DFT results

CsP4F13 (I-4) / PBE / length of lattice vector c: 6.878 Å
C (carbon) (Ia-3), (001) slab, 8.9 Å film, hydrogen-capped / LDA / conduction band minimum below the vacuum level: 1.1 eV
Li3PSeS3 (Cm) / PBE / heat of formation: -0.9 eV atom⁻¹
zinc-blende GaSb (F-43m), (110) surface, 17.3 Å film / PBEsol / conduction band minimum below the vacuum level: 4.1 eV; vs measured: electron affinity 4.06 eV (single crystal, (110) face, photoelectric threshold minus gap)